First-principles data

compound & symmetry & system & method & surface formation energy [J/m^2] \\
\hline
AuThN & R-3m & (01-15) surface & r²SCAN+rVV10 & 0.99 \\
BaTh4N5 & P4/nmm & (001) surface & r²SCAN+rVV10 & 0.24 \\